Q: What does DFT (LDA) give for a (112̄0) thin film of ScCu₄P₂ (with a thickness of about 8 Å, orientation given in the ordered crystal's own axes)?
A: The N(E) within ~0.2 eV of EF is 0.247 states/eV per atom.

Task: estimate the DFT (r2SCAN) result for Ca₂Rh₂Zn in C2/c.
Answer: N(E) within ~0.2 eV of EF 0.579 states/eV per atom

Q: What does DFT-PBEsol give for NbPt₂ (100) in Immm (film thickness 4.2 Å)?
A: The N(E) within ~0.2 eV of EF is 1.182 states/eV per atom.

Task: estimate the TM result for TiRuRhZn (110) in P4mm (film thickness 8.6 Å).
Answer: N(E) within ~0.2 eV of EF 0.618 states/eV per atom

Q: What does DFT (r2SCAN) give for ZrIrAs in P6̄m2?
A: The N(E) within ~0.2 eV of EF is 0.183 states/eV per atom and the average Fermi velocity is 4.536 10⁵ m/s.

Task: estimate the HISS result for the (10-11) surface of Pd2Te3 in R-3c (5.8 Å film).
Answer: N(E) within ~0.2 eV of EF 0.417 states/eV per atom

Q: What does rev-vdW-DF2 give for Ti₃Ir₂Pt in P4/mmm?
A: The N(E) within ~0.2 eV of EF is 1.042 states/eV per atom.

Task: estimate the SOGGA result for the (111) surface of WIr3 in Pm-3m (4.5 Å film).
Answer: N(E) within ~0.2 eV of EF 1.119 states/eV per atom

Task: estimate the PBEsol+SOC result for MoCr (010) in Cmmm (film thickness 6.4 Å) (remark: doubtful).
Answer: N(E) within ~0.2 eV of EF 1.124 states/eV per atom, largest local spin magnetic moment μ_spin 1.113 μ_B and maximum magnitude of the site-projected orbital moment 0.016 μ_B

Task: estimate the DFT (r2SCAN) result for AuAg₄Al (010) in Cmmm (film thickness 6.3 Å) (remark: doubtful: the k-mesh, or the interpolation on it, may be too coarse).
Answer: N(E) within ~0.2 eV of EF 0.395 states/eV per atom

Task: estimate the WC result for YbGa (110) in Pm3̄m (film thickness 5.0 Å) (remark: doubtful).
Answer: N(E) within ~0.2 eV of EF 2.741 states/eV per atom

Task: estimate the r2SCAN+D3(BJ) result for a sheet of VSn2S2Se4 in Cm (1 layer).
Answer: N(E) within ~0.2 eV of EF 0.293 states/eV per atom, spin polarisation in the vicinity of the Fermi level 77.75 % and largest local spin magnetic moment μ_spin 1.277 μ_B